Crystal; Symmetry; Case; Theory; Surface energy per unit area [J/m2]
Fe5Al8; I-43m; (100) surface, ending in 4 Al over 2 Fe; r2SCAN; 1.64
LiTaF6(01-12); No. 148; terminated by F over 2 F; r2SCAN; 0.15
melilite-type Na2ZnV2O7(1 0 0); -; terminated by NaO over VO; r2SCAN; 0.66
Gd3ScO(1 1 1); No. 221; terminated by half a layer of O over Gd3Sc; r2SCAN; 1.04
LaPd4Pt2(1 0 1); No. 139; terminated by half a layer of La over Pt; r2SCAN; 1.56
Mg4Te3Se; P-4m2; (114) surface, ending in Mg4Te3Se over Mg4Te3Se; r2SCAN+rVV10; 0.49
Rb2Li2GeO4(0 0 1); No. 2; terminated by Rb over O; r2SCAN; 0.47
ScNiCuSi2(0 0 1); No. 119; terminated by half a layer of Sc over Si; r2SCAN; 2.11
CsNH2SO3(1 0 0); No. 14; terminated by H over O; r2SCAN; 0.15
InAl2N3(1 1 0); No. 36; terminated by InAlN over N; r2SCAN; 2.05
As2S3O12(0 1 0); No. 14; terminated by O (out of AsO3) over SO (out of SO4), O (out of SO3), AsO2 (out of AsO3), half a layer of As2O2, O (out of AsO3), SO, SO2 (out of SO3), 3 O (out of SO4), SO4, SO3, SO, AsO2 (out of AsO3) and As2O2; r2SCAN+rVV10; 0.22
Cd2OS(0 0 1); No. 122; terminated by half a layer of Cd over OS; r2SCAN; 0.84
Tb2Ni2Sn; P4/mbm; (100) surface, ending in Tb over Ni; r2SCAN; 1.39
Nb5Cu4Si4(0 0 1); No. 87; terminated by Nb5Cu4Si4 over Nb5Cu4Si4; r2SCAN; 2.63
Na2VO(P2O7); P21/c; (010) surface, ending in Na over O and O; r2SCAN+U; 0.35
MnSb2F12(0 1 1); No. 2; terminated by F over F and F; r2SCAN+U+rVV10; 0.31